Simulation summary

Al2Hf2NiTi3Zr [Pm] by SevenNet-0 (machine-learned potential) -> bulk modulus 102 GPa
S6SeSn4Te [R3m] by DFT (PBEsol) -> bulk modulus 39 GPa
zinc-blende Sn0.5Ge0.5 by DFT (r2SCAN) -> bulk modulus 55 GPa
Al2GaInO6 [R3] by SevenNet-l3i5+D3(BJ) (machine-learned potential) -> bulk modulus 200 GPa